Calculated properties

Task: estimate the HISS + transition-state theory with a kT/h prefactor result for a Si dangling bond (backed by two Si and one Ge, a model of the Pb1 centre) near the interface of SiO2/Si0.75Ge0.25(001) strained to Si (1.0 Å into the Si0.75Ge0.25 from interface 1, total charge 0, reaction: Si• + HCl → Si-Cl + H) (remark: one path at one site in one model; a route with other bond changes is lower; not checked against measurements).
Answer: log10 of the zero-point-corrected forward rate per second (at 125 °C) -6.9, log10 of the zero-point-corrected forward rate per second (at 400 °C) 1.4, log10 of the zero-point-corrected reverse rate per second (at 125 °C) 6.2 and log10 of the zero-point-corrected reverse rate per second (at 400 °C) 9.2